First-principles data

Q: What does r2SCAN meta-GGA give for Na4Br3Cl (Pm-3m)?
A: The energy of mixing from NaBr and NaCl in the Fm-3m structure is 8.687 meV/atom.

Q: What does PET-MAD-S 1.6 (machine-learned potential) give for ordered NaBr0.5Cl0.5 (#123)?
A: The energy of mixing from NaBr and NaCl in the Fm-3m structure is 13.36 meV/atom.